CaMo6Se8 (R-3): theory against experiment

Lattice constant c
- calculated, r2SCAN: 11.91 Å
- measured: 11.83 Å (rhombohedral, hexagonal axes)

Lattice constant a
- calculated, r2SCAN: 9.611 Å
- measured: 9.5 Å (rhombohedral, hexagonal axes)